LaScRh₂Te₂ (space group P4̄m2, No. 115) by evGW@r²SCAN => calculated E_gap 0.75 eV
pyrochlore Ca₂Ta₂O₇, [110] axis strained uniaxially by -0.5% by GGA-PBEsol => harmonic average of the effective mass of holes over crystal directions 1.560 m_e, strain energy 0.333 meV atom⁻¹, applied uniaxial stress (σ > 0 for tension) -1.303 GPa
C₂H₈N₂ (space group P2₁/c, No. 14), at 3 GPa by HSE06+D3 => calculated E_g^dir 6.146 eV
Zn₂Al₃ (space group P3̄m1, No. 164) by rMS-RPBEl => volume per atom 17.6 Å³ per atom